Computed values

1. GaNb (No. 141), (001) slab, 9.8 Å thick film: DFT-PBEsol surface energy σ 2.27 J/m^2
2. ZnAgPtSc (No. 216), (110) slab, 9.0 Å thick film: DFT-r2SCAN surface energy σ 1.09 J/m^2
3. Al4CuAg2 (No. 44), (010) slab, 9.6 Å thick film: DFT-HSE06 (remark: doubtful: it includes the strain energy of another functional's geometry) surface energy σ 1.00 J/m^2
4. CaRuNiGa2 (I-4m2), (100) surface, 4.1 Å film: DFT-PBEsol surface energy σ 1.41 J/m^2
5. SnV (No. 191), (10-11) slab, 7.6 Å thick film: r2SCAN+SOC (remark: doubtful: it includes the strain energy of another functional's geometry) surface energy σ 1.74 J/m^2
6. AlCu2IrSc4 (No. 166), (10-10) slab, 6.6 Å thick film: DFT (LDA) (remark: doubtful: it includes the strain energy of another functional's geometry) surface energy σ 1.94 J/m^2
7. IrScO4 (No. 14), (001) slab, 10.5 Å thick film: optPBE-vdW (remark: doubtful: it includes the strain energy of another functional's geometry) surface energy σ 1.41 J/m^2
8. NaRbTeBr6 (No. 149), (11-20) slab, 14.7 Å thick film: rMS-RPBEl (remark: doubtful: it includes the strain energy of another functional's geometry) surface energy σ 0.18 J/m^2
9. MnPdLaGe2 (No. 119), (100) slab, 4.2 Å thick film: DFT-PBEsol surface energy σ 1.46 J/m^2
10. GaAl2PSb2 (Imm2), (100) surface, 4.2 Å film: MS1 (remark: doubtful: it includes the strain energy of another functional's geometry) surface energy σ 0.52 J/m^2
11. BiIn3Te4 (No. 139), (100) slab, 9.4 Å thick film: DFT-r2SCAN surface energy σ 0.25 J/m^2
12. Zn4Pd5Sc (No. 123), (101) slab, 9.3 Å thick film: PET-OMAD-S (machine-learned potential) surface energy σ 1.62 J/m^2